Compound & System & Method & Remark & Result \\
\hline
reconstruction of clean monoclinic HfO$_{2}$(001) in which S was then put in place of O at 11.4 per nm² & recoil ejection of Hf from the surface, Hf kicked along the outward surface normal, bonded by 2 Hf-O and 5 Hf-S bonds, 1.36 Å beneath the topmost atom, 1.06 nm² supercell, T = 0 K & HSE06 on r2SCAN geometries & not checked against measurements & frozen-geometry removal energy E$_{rem}$ of neutral Hf 18.00 eV \\
slab of Si(100)-(2×1) with each dimer atom capped by one H and 6.8 caps per nm² subsequently exchanged for I & recoil ejection of I from the surface, PKA: outermost I with 1 I–Si bond to the surface, direction: outward normal, cell: 1.18 nm², temperature: 0 K & DFT (r2SCAN) & this method missed its lab check on differences between elements' cohesive energies & frozen-geometry removal energy E$_{rem}$ of neutral I 2.74 eV \\